DFT results

Crystal	Space group	Method	V/N [Å³ per atom]
TiSi	Cmmm	PBE	14.6
ThAlPt2	Cmcm	r2SCAN	20.3
LiBaH3	Pm-3m	r2SCAN	12.7
PtLiAgH2	C2/c	LDA	10.2